Computed values

Calculations on Nb6FeIr (space group Pm-3) with DFT (r2SCAN) yield a density of states at the Fermi level of 0.84 per eV per atom.
With DFT (r2SCAN), we obtain for Nb2Fe3Ru (space group P6_3/mmc) a maximum spin moment within an atomic sphere of 2.62 μB and a min E(other magnetic orders) − min E(altermagnetic orders) of -170 meV per magnetic atom.
Calculations on manganese(III) phosphate (space group P-1) with r2SCAN+U yield a Mn 3d electron count per atom (filled states) of 4.9, a band center ε_3d − E_VBM of occupied Mn states of -3.39 eV, a P 3p electron count per atom (filled states) of 1.0, a band center ε_3p − E_VBM of occupied P states of -5.49 eV, an O 2p electron count per atom (filled states) of 5.0 and a band center ε_2p − E_VBM of occupied O states of -3.33 eV.
With r2SCAN+rVV10, we obtain for KCuUTe3 (space group Cmcm) an electron effective mass along the c axis of 1.6 m_e, an electron effective mass along the a axis of 1.7 m_e and a conduction-band effective mass along b of 28 m_e.